Calculated properties

amorphous Si28B6P4O75 (BPSG, 3 B : 2 P : 14 Si), reaction Si-O + NH3 → Si-NH2 + H-O of one molecule with one Si-O bond, one typical bond, r = 1.61 Å, θ(Si–O–Si) = 139°, nearest neighbors of attacked Si: 4 O, of leaving O: 2 Si by r2SCAN+rVV10 (remark: the glass is a bond-switching model) -> ZPE correction to the energy of the reactant complex (relative to the isolated molecule and pristine glass) 0.08 eV